Calculated properties

compound & space group & system & method & remark & result & experiment \\
\hline
MoV$_2$Nb$_2$Ta & Cmmm, No. 65 & - & PBEsol & - & average volume per atom 15.7 Å3/atom & - \\
RbCl$_2$ & I4/mmm, No. 139 & - & HSE06 & - & theoretical band-gap energy 4.25 eV & - \\
zinc-blende GaAs & - & applied [001]–[110] shear of +4.5% & GFN1-xTB (tight binding) & - & energy difference ΔE with respect to the unstrained lattice 5.569 meV per atom; stress in shear 1.672 GPa & - \\
HfSiO$_4$ & P6$_3$mc, No. 186 & - & evGW0@r2SCAN & - & theoretical band-gap energy 7.45 eV & HfSiO4 (amorphous): band gap = 6.0 eV \\
AuNiPt$_8$ & P4/m, No. 83 & - & PBEsol & - & bulk modulus 264 GPa & - \\
Ni$_4$PtMn & Cmmm, No. 65 & +1.5% axial strain along [100] at fixed cross-section & r2SCAN & - & density of states within about 0.2 eV of the Fermi energy 0.734 states/eV per atom; spin polarization near E$_F$ -50.77 %; largest atomic spin magnetic moment 3.839 Bohr magnetons; energy difference ΔE with respect to the unstrained lattice 2.263 meV per atom; σ$_{uniaxial}$ (tensile > 0) 4.011 GPa & - \\
Bi$_2$Fe & Pnnm, No. 58 & - & PBEsol & doubtful: it relaxed to a cell whose proportions differ from the given one's by over 8% & average volume per atom 22.6 Å3/atom & - \\
ZnPt$_2$Au & I$\bar{4}$m2, No. 119 & -1% equibiaxial strain in (001) & MACE-MPA-0 (machine-learned potential) & - & average volume per atom 15.7 Å3/atom & - \\
YSn2N3 & I4/mmm & - & r2SCAN & - & average volume per atom 14.4 Å3/atom & - \\
MgScAg4 & F-43m & - & r2SCAN+D3(BJ)-ATM+SOC & - & E$_f$ -0.10 eV atom⁻¹ & - \\
PbSi$_4$C$_5$ & P3m1, No. 156 & - & PBEsol & - & frequency of the lowest Γ-point optical mode (negative values denote imaginary frequencies) 78.33 cm-1 & - \\
Ge$_3$Si$_2$ & R$\bar{3}$m, No. 166 & +1.5% equibiaxial strain in (0001) & r2SCAN & - & unit-cell parameter a 4.000 Å; lattice constant c 48.00 Å; density 4.104 g/cm^3; ⟨d$_{NN}$⟩ 2.415 Å; minimum first-shell coordination distance d$_{min}$ of Ge 2.399 Å; longest Ge bond length in the first coordination shell 2.453 Å & - \\
Sn$_2$HgMgAsP$_3$ & P1, No. 1 & - & SCAN & doubtful: it includes the strain energy of another functional's geometry & E$_f$ -0.18 eV atom⁻¹ & - \\
MgCaSrTe$_3$ & C2/c, No. 15 & - & PBEsol & doubtful & effective mass of electrons 0.35 m_e & - \\
PtPd$_3$Ti$_2$Zr$_2$Si$_4$ & Fmm2, No. 42 & - & HSE06 & - & E$_f$ -0.92 eV atom⁻¹ & - \\
SbGa$_2$B$_2$P$_5$ & R3m, No. 160 & under an applied pressure of 1.5 GPa & r2SCAN & - & density of states within about 0.2 eV of the Fermi energy 0.228 states/eV per atom & - \\
Na$_2$KRbSe$_2$ & P4mm, No. 99 & - & PBEsol & - & second-order elastic constant C$_{33}$ 34.02 GPa; second-order elastic constant C$_{44}$ 10.20 GPa; ν$_H$ 0.275; v$_L$ (polycrystal) 3.444 km s⁻¹; polycrystalline transverse sound velocity 1.919 km s⁻¹; θ$_D$ from the mean sound velocity 205.8 K & - \\
D03 Fe$_3$Ge & - & +2.4% axial strain along [111] at fixed cross-section & PBEsol+SOC & - & theoretical band-gap energy 0.00 eV & - \\
CuNi$_2$MnN & P4/mmm, No. 123 & - & PBEsol & not the ground state & frequency of the lowest Γ-point optical mode (negative values denote imaginary frequencies) 123.5 cm-1 & - \\
cassiterite (SnO$_2$) & - & - & PBEsol & doubtful & static k value 12.5 & static permittivity = 9 (ceramic) \\
Al$_4$InN$_5$ & R3m, No. 160 & - & MS0 & - & average volume per atom 11.4 Å3/atom & - \\
Na2CdSnTe4 & I-4 & - & r2SCAN+D3(BJ)-ATM & - & m$_h$* (harmonic average over directions) 0.464 m_e & - \\
AlLa$_2$Mg & P4/mmm, No. 123 & - & r2SCAN & - & ρλ perpendicular to the c-axis 27.01 10⁻¹⁶ Ω m²; ρλ along the c-axis 16.57 10⁻¹⁶ Ω m² & - \\
YVO4 & Cmcm & - & HSE06 & - & theoretical smallest direct gap 4.867 eV & YVO4 (I41/amd): band gap = 3.8 eV \\
Y2CuGa & Fm-3m & - & PBEsol & - & density of states within about 0.2 eV of the Fermi energy 0.816 states/eV per atom; mean Fermi speed 2.320 10⁵ m/s; polycrystalline shear modulus in the Voigt-Reuss-Hill approximation 36.59 GPa; VRH-averaged elastic modulus E 94.41 GPa; second-order elastic constant C$_{11}$ 112.7 GPa; second-order elastic constant C$_{12}$ 56.18 GPa & - \\
RuBa$_2$N$_2$ & I4/mmm, No. 139 & - & MS-B86bl & doubtful: the gap is so narrow that the bands may be crossed or inverted & theoretical smallest direct gap 0.046 eV & - \\
B$_4$P$_2$NSb & P$\bar{4}$m2, No. 115 & - & WC & - & theoretical band-gap energy 0.00 eV & - \\
NiPtHfSi$_2$ & I$\bar{4}$m2, No. 119 & - & r2SCAN & - & E$_f$ -0.79 eV atom⁻¹ & - \\
HgCdSTe & Pmm2, No. 25 & - & r2SCAN & - & average volume per atom 30.3 Å3/atom & - \\
Al$_3$ZnY$_2$ & P6$_3$/mmc, No. 194 & - & HSE06 & - & bulk modulus 77 GPa & - \\
AlB$_2$N$_3$ & Imm2, No. 44 & under an applied pressure of 2 GPa & MN15 & - & theoretical band-gap energy 6.09 eV & - \\
NiIrCo$_3$ & Cm, No. 8 & - & PET-OMat-S (machine-learned potential) & - & average volume per atom 11.7 Å3/atom & - \\